First-principles data

r2SCAN predicts that a (221)-oriented surface of V<sub>9</sub>Hf<sub>7</sub>Si<sub>8</sub> (P4mm) has a surface energy γ of 2.39 J m-2.

r2SCAN gives LaRh2Al3 (Cmcm) a formation energy from the elements of -0.92 eV per atom.

r2SCAN gives orthorhombic BeSiN2 (Pna21) a computed band gap of 5.80 eV.

r2SCAN gives BeAl2SiN4 (C2221) a magnetic moment of 0.00 μ_B/atom.